First-principles data

the reaction HCOOH* → COOH* + H* on Ir(111) precovered with 7.8 CO per nm², 1.03 nm² cell | harmonic transition-state theory on optB88-vdW//rev-vdW-DF2 (remark: the same calculation in rev-vdW-DF2 missed its lab check on clean surfaces' barriers; the layer rearranges into a higher form than its reference, and a lower one may exist; any barrier to entering the layer is left out; the saddle is mainly another motion than the bond's breaking) | base-10 logarithm of the reaction probability per incident gas molecule at 300 °C, if not blocked by the layer -6.8